{"formula": "HfZrO4", "sg": "Pc", "case": "Y on Hf's site next to interstitial H, polar orthorhombic phase, Hf and Zr in alternate (001) planes, charge -1, spin 1/2, about C1 symmetry, nucleus: Zr with 7 O at 2.10 to 2.30 Å and 1 H at 2.57 Å, with the most spin", "xc": "r²SCAN on HSE06 geometries", "remark": "hardly checked against measurements for such a metal; this charge is never the stable one; the orbital term is left out, and may be large; the isotropic part lacks core polarization; in a test radical the isotropic part was over 25% off the all-electron value", "⁹¹Zr anisotropic hyperfine coupling constant b (A∥ = a + 2b) [MHz]": -15.1}
{"formula": "monoclinic zirconia", "sg": "P2_1/c", "case": "Os(Zr) defect, charge +3, spin 1/2, about C1 symmetry, nucleus: Zr with 7 O at 2.04 to 2.30 Å, 3.48 Å from the atom with the most spin", "xc": "DD-PBE0 on HSE06 geometries", "remark": "hardly checked against measurements for such a metal; the isotropic part lacks core polarization", "⁹¹Zr anisotropic hyperfine coupling constant b (A∥ = a + 2b) [MHz]": -2.11}